In2AsBi in I-42d by DFT (r2SCAN) (remark: without LO-TO splitting) -> highest zone-center phonon 206 cm-1
AgBC4N4 (silver tetracyanoborate) in P-43m by DFT (r2SCAN) (remark: without LO-TO splitting) -> highest zone-center phonon 2321 cm-1